{"compound": "rhombohedral ordered ZnS₀.₈Se₀.₂", "space_group": "R3m, No. 160", "system": "-0.75% uniaxial strain along [11-20]", "method": "PBE+D3(BJ)", "me* [m_0]": 0.16}
{"compound": "trigonal Zn₃S₂Se", "space_group": "P3m1, No. 156", "system": "+4.5% biaxial strain in the (0001) plane", "method": "optB88-vdW", "volume per atom [Å3/atom]": 22.8}